Calculated properties

PtAg8 (I4/mmm), Pd substituting for Ag (next to 10 Ag and 2 Pt), 1 in 24 / DFT-PBEsol / density of states N(E) averaged over approximately E_F ± 0.4 eV: 0.290 states/eV per atom
TaSn2S4Se2 (P-3m1), Pb substituting for Sn, 1 in 8 / r²SCAN+D3(BJ) / energy of substitution: 1.32 eV
monoclinic ordered GaTe₀.₁₂₅Se₀.₆₂₅S₀.₂₅ (#6), gallium-site lead (PbGa) (site 1 of 8), 1 out of 32 / TM (remark: doubtful: it includes the strain energy of another functional's geometry) / energy of substitution: 1.84 eV
Co2PtNiCu4 (P3m1), (11-20) surface, 3.8 Å film / DFT-HSE06 (remark: doubtful: it includes the strain energy of another functional's geometry) / surface energy σ: 1.60 J m⁻²
tetragonal La₃Si₂N₃O₄ (#119), neutral copper interstitial defect (Cuᵢ), relative to the pure elements, supercell of 60 atoms / DFT-HSE06 (remark: doubtful: it includes the strain energy of another functional's geometry) / formation energy: 5.42 eV
orthorhombic ordered In₀.₄Al₀.₆Sb (#44) / DFT-HSE06 / formation energy: -0.26 eV/atom
ordered Ta₂W₀.₅Mo₀.₅, (110) film, thickness of about 9 Å, with substitution of the outermost W by Cr / DFT-HSE06 / density of states N(E) averaged over approximately E_F ± 0.2 eV: 0.605 states/eV per atom / DOS spin polarization near E_F: -5.89 %
orthorhombic ordered Ta₀.₅Nb₀.₅FeB (#38), neutral niobium vacancy (VNb), 30-atom supercell / DFT-r2SCAN / average outward relaxation of the first-neighbor shell around the defect: -0.026 Å / largest host-atom relaxation distance: 0.092 Å
Ti3Ir2NiInAl2 (Amm2) / SevenNet-l3i5 (machine-learned potential) / lowest q = 0 optical phonon frequency ν_opt (minus sign if imaginary): 64.56 1/cm
trigonal Pd₂Si (palladium silicide) (#157), silicon-site antimony (SbSi) (site 2 of 2), 1 out of 9 / DFT-PBEsol / density of states N(E) averaged over approximately E_F ± 0.4 eV: 0.188 states/eV per atom
FeCuSb, (100) film, thickness of about 8 Å, with substitution of the outermost Cu by Mn / DFT-PBEsol / vacuum work function: 4.19 eV
tetragonal SnIn₈ (#139), (110) facet, 20.4-Å-thick slab / DFT-r2SCAN / average nearest-neighbor distance: 3.200 Å / z_max − z_min of the slab's atomic positions: 18.20 Å / shortest nearest-neighbor distance: 3.170 Å
triclinic Ga₃In₃PAs₅ (#1) / DFT-r2SCAN / hole effective mass m_h* harmonically averaged over directions: 0.090 m0 / excess enthalpy over a mechanical mixture of Cm Ga₆PAs₅ and Cm In₆PAs₅: 22.25 meV atom⁻¹
AuNiBi (F-43m), neutral Bi vacancy, 24-atom cell, from the pure elements / OFR2 / formation energy: 2.56 eV
orthorhombic Zn₃LiIr₂Mg₂ (#21) / DFT (LDA) / V/N: 13.6 Å³ per atom
rhombohedral Ag₆TeO₆ (silver orthotellurate) (#148), neutral silver vacancy (VAg), 26-atom supercell / optB88-vdW (remark: doubtful: the moment doesn't fit the electron count, so bands are partly filled on this k-mesh) / net spin magnetisation per cell: 0.526 μB / largest single-site spin moment (m_max): 0.039 μB
triclinic MoSi₃C₄ (#1), neutral carbon vacancy (VC) (site 1 of 4), 32-atom supercell / AM05 (remark: doubtful: the cells may differ in a second way, such as a distortion that only some of them made, so their differences needn't come from the stated change) / density of states N(E) averaged over approximately E_F ± 0.4 eV: 0.242 states/eV per atom
orthorhombic GaNb₁₂Ti₄B₁₅ (#42) / DFT-PBEsol / density of states N(E) averaged over approximately E_F ± 0.4 eV: 0.306 states/eV per atom
monoclinic CrAgBaTe₃ (#11), barium-site rubidium (RbBa), 1 out of 4 / DFT-r2SCAN (remark: doubtful: the moment doesn't fit the electron count, so bands are partly filled on this k-mesh) / net spin magnetisation per cell: 11.62 μB / largest single-site spin moment (m_max): 3.380 μB
trigonal Ga₂Mn₂Si (#164), (0001) facet, 5.0-Å-thick slab / DFT-PBEsol / vacuum work function: 4.62 eV
monoclinic ScOF (P21/c), (010) surface, 5.1 Å film / DFT (LDA) / electron affinity: 1.36 eV
Ta3Nb2V2N7 (P3m1), Sn substituting for Nb (site 1 of 2), 12.5% Sn / PBEsol+DMFT / maximum dynamically screened moment of a d shell in the paramagnetic state: 0.081 μB / instantaneous d-shell moment (maximum over sites): 1.694 μB
LaUAs2 (P4/mmm) / SevenNet-0 (machine-learned potential) / Voigt–Reuss–Hill shear modulus: 30.28 GPa / polycrystalline Young's modulus (Hill): 78.93 GPa / elastic stiffness c11: 104.7 GPa / elastic stiffness c12: 77.80 GPa / elastic stiffness c13: 18.67 GPa / elastic stiffness c33: 161.8 GPa
cubic K₂SCl₆ (#225) / TPSS / hole effective mass m_h* harmonically averaged over directions: 2.268 m0
Fe2PtCoNi5 (Cm) / MACE-MPA-0 (machine-learned potential) / formation energy: -0.08 eV/atom
cubic Ta₄SiSe₈ (#216), (001) facet, 10.3-Å-thick slab / DFT (LDA) (remark: doubtful: the gap is so narrow that the bands may be crossed or inverted) / calculated minimum direct band gap: 0.205 eV
cubic Al₃FeBa (#221), iron-site manganese (MnFe), 1 out of 7 / DFT-r2SCAN / energy of substitution: 0.11 eV
hexagonal InNi₂Mg (#194), (10-10) facet, 11.1-Å-thick slab / DFT (LDA) / vacuum work function: 4.41 eV
tetragonal MnScGe (#129), (100) facet, 9.5-Å-thick slab / vdW-DF2 / calculated E_g: 0.00 eV
monoclinic PbCa₃Ge₂O₈ (#5) / PBEsol0 / Voigt–Reuss–Hill shear modulus: 36.32 GPa / polycrystalline Young's modulus (Hill): 97.03 GPa / maximum zone-centre vibrational frequency of the computational cell: 787.6 1/cm / polycrystalline Poisson's ratio ν (Hill average): 0.336 / polycrystalline longitudinal elastic wave velocity v_l: 5.395 km/s / transverse elastic wave velocity in the polycrystal: 2.684 km/s
rhombohedral GaIn₄MgO₈ (#160) / DFT-HSE06 / density of states N(E) averaged over approximately E_F ± 0.4 eV: 0.079 states/eV per atom
tetragonal ordered YHf₀.₅Ti₁.₅Rh₃ (#107) / DFT-r2SCAN / formation energy: -0.86 eV/atom